Calculated properties

With PBEsol, we obtain for NaLi2WO3F3 [R3] a hole effective mass (harmonic mean over directions) of 3.960 mₑ, a shear modulus (VRH average) of 31.15 GPa, an E_Hill of 78.49 GPa, an elastic stiffness constant C11 of 105.0 GPa, an elastic stiffness constant C12 of 35.51 GPa and an elastic stiffness constant C13 of 28.36 GPa.
With r2SCAN+D3(BJ), we obtain for AsSb2P3 [Cm] (remark: doubtful: the gap is so narrow that the bands may be inverted) a hole effective mass (harmonic mean over directions) of 0.239 mₑ.
With PBEsol, we obtain for Cs₂PtF₄Cl₂ [I4/mmm] a hole effective mass (harmonic mean over directions) of 2.378 mₑ.
Calculations on BSe [R3m] with r2SCAN+D3(BJ) yield a hole effective mass (harmonic mean over directions) of 0.609 mₑ.
With r2SCAN, we obtain for Cu₄Si₂Se₅S [Cm] a hole effective mass (harmonic mean over directions) of 0.671 mₑ and a formation energy referenced to the Cmc21 phases of Cu₂SiS₃ and Cu₂SiSe₃ of 9.365 meV atom⁻¹.
With LDA, we obtain for Zr4I4BrCl3 [P1] (remark: doubtful: the gap is so narrow that the bands may be inverted) a hole effective mass (harmonic mean over directions) of 0.932 mₑ.
With PBEsol, we obtain for Sc2InN3 [I4/mmm] (remark: doubtful: two programs disagree under PBEsol) a hole effective mass (harmonic mean over directions) of 0.475 mₑ.
Calculations on K₄Zn₂PbSn [Amm2] with r2SCAN yield a hole effective mass (harmonic mean over directions) of 0.768 mₑ.
With AM05, we obtain for Sc₄TeSe₅ [C2] a hole effective mass (harmonic mean over directions) of 0.366 mₑ.
Calculations on Al₃AsSb₂ [I4̄m2] with TASK yield a hole effective mass (harmonic mean over directions) of 0.256 mₑ.
Calculations on GeSiO₄ [Pmmm] with r2SCAN yield a hole effective mass (harmonic mean over directions) of 1.307 mₑ.
With r2SCAN, we obtain for K₂PdZnCdCl₈ [Cm] (remark: doubtful) a hole effective mass (harmonic mean over directions) of 4.002 mₑ.
Calculations on an ultrathin sheet of SrI₂ [R3̄m] (1L nanosheet) with rVV10 yield a hole effective mass (harmonic mean over directions) of 0.680 mₑ.
Calculations on In2ZrBr6 [R-3] with rev-vdW-DF2 (remark: doubtful) yield a hole effective mass (harmonic mean over directions) of 0.764 mₑ.
Calculations on Rb₄Mg₂IClBr₆ [C2/m] with LDA (remark: doubtful) yield a hole effective mass (harmonic mean over directions) of 0.952 mₑ.
Calculations on In₃Al₂P₄As [Imm2] with r2SCAN+SOC yield a hole effective mass (harmonic mean over directions) of 0.252 mₑ.
With vdW-DF2, we obtain for an ultrathin sheet of NiRe₂O₈ [P3̄m1] (2 layers thick) a hole effective mass (harmonic mean over directions) of 2.590 mₑ and a largest local spin magnetic moment μ_spin of 1.618 μB.
With r2SCAN, we obtain for MgZn₃Se₃Te [R3m] a hole effective mass (harmonic mean over directions) of 0.313 mₑ.
With r2SCAN+D3(BJ), we obtain for an ultrathin sheet of RhClI₂ [C2/m] (1L nanosheet) a hole effective mass (harmonic mean over directions) of 3.750 mₑ.
Calculations on PbSn₃S₄ [Pm] with rev-vdW-DF2 yield a hole effective mass (harmonic mean over directions) of 0.173 mₑ.
Calculations on FrLi₂AgS₂ [C2/m] with rSCAN yield a hole effective mass (harmonic mean over directions) of 1.770 mₑ and a median optical transition energy of 5.843 eV.
With r2SCAN, we obtain for Mo5S3Se7 [Cm] a hole effective mass (harmonic mean over directions) of 0.857 mₑ.
Calculations on GaAl₂P₂Sb [I4̄m2] with PBEsol (remark: doubtful) yield a hole effective mass (harmonic mean over directions) of 0.225 mₑ.
Calculations on ScAl₄N₅ [Immm] with GAM yield a hole effective mass (harmonic mean over directions) of 0.474 mₑ.
Calculations on Sr₂TiPtO₆ [I4/m] with HISS (remark: doubtful) yield a hole effective mass (harmonic mean over directions) of 1.648 mₑ.
Calculations on Sr₃CaCu₂Sb₂ [P4̄m2] with r2SCAN yield a hole effective mass (harmonic mean over directions) of 0.089 mₑ, a shear modulus (VRH average) of 23.34 GPa, an E_Hill of 58.39 GPa, a formation energy referenced to the Fm3̄m phases of Sr₂CuSb and Ca₂CuSb of 8.972 meV atom⁻¹, a Hill-averaged Poisson ratio of 0.251 and a polycrystalline longitudinal sound velocity of 3.819 km s⁻¹.
With r2SCAN, we obtain for Na₂Li₃RuO₄ [C2] a hole effective mass (harmonic mean over directions) of 2.328 mₑ, a largest local spin magnetic moment μ_spin of 2.247 μB and a formation energy referenced to the C2/m phases of Li₅RuO₄ and Na₅RuO₄ of 39.57 meV atom⁻¹.
With PBEsol, we obtain for Cd₃Zn₂S₃Te₂ [Cm] (remark: doubtful) a hole effective mass (harmonic mean over directions) of 0.208 mₑ.
With WC, we obtain for Nb₂Rh₂InSb [I4̄2d] (remark: doubtful: the gap is so narrow that the bands may be inverted) a hole effective mass (harmonic mean over directions) of 0.235 mₑ.
With r2SCAN, we obtain for SiGeC₂ [Pmn2₁] a hole effective mass (harmonic mean over directions) of 0.600 mₑ, a shear modulus (VRH average) of 144.4 GPa, an E_Hill of 346.9 GPa, a formation energy referenced to the P42/mnm phases of SiC and GeC of 17.93 meV atom⁻¹, a Hill-averaged Poisson ratio of 0.201 and a Vickers hardness (empirical model) of 21.81 GPa.
With HSE12, we obtain for Ba₃Ca₃AsP₅ [R3] a hole effective mass (harmonic mean over directions) of 0.705 mₑ and a formation energy referenced to the P6̄m2 phases of BaCaAs₂ and BaCaP₂ of 3.726 meV atom⁻¹.
Calculations on LiBeAs [P6₃mc] with r2SCAN+D4 yield a hole effective mass (harmonic mean over directions) of 0.235 mₑ.